Simulation summary

With r2SCAN, we obtain for La2Ru2Ga in Cmce, #64 a 4s-projected electron count per Ga site in the occupied bands of 1.1, a mean energy of the filled gallium 4s states measured from the Fermi level of -6.89 eV, a 4p-projected electron count per Ga site in the occupied bands of 2.0 and a mean energy of the filled gallium 4p states measured from the Fermi level of -2.60 eV.